CsGaH4 (Pnma), (100) surface, 4.9 Å film
functional: r2SCAN+rVV10+SOC
remark: doubtful: it includes the strain energy of another functional's geometry
surface energy: 0.17 J/m2

hexagonal Co3Ni (P6_3/mmc, no. 194), point defect W_Ni, on 1 of 6 sublattice sites
functional: DFT (PBEsol)
density of states within about 0.4 eV of the Fermi level: 0.978 states/eV per atom
spin polarisation near the Fermi level: -46.59 %
net spin moment of the cell: 29.45 μB
largest spin moment on one atom: 1.684 μB

YAgSe2 (P212121), Ca substituting for Y, 1 in 8
functional: vdW-DF-cx
computed widest gap near the Fermi level: 1.246 eV
computed gap between filled and empty levels: 0.000 eV

HfAgCuIn, (110)-oriented slab, around 14 angstroms thick, outermost silver swapped out for palladium
functional: r2SCAN meta-GGA
density of states within about 0.2 eV of the Fermi level: 0.391 states/eV per atom

SrMg3Cu8 (P3m1)
functional: BLYP
density of states within about 0.4 eV of the Fermi level: 0.349 states/eV per atom

Gd5Se2O10Br3 (C2/m)
functional: TASK
largest spin moment on one atom: 6.751 μB

(11-20)-oriented rhombohedral WCo surface (R-3m, no. 166), 4.0 Å thick film
functional: r2SCAN meta-GGA
computed band gap: 0.00 eV

(110)-oriented tetragonal BeSnSb2 surface (I-42d, no. 122), 19.2 Å thick film
functional: rev-vdW-DF2
remark: doubtful: it includes the strain energy of another functional's geometry
surface energy: 0.77 J/m2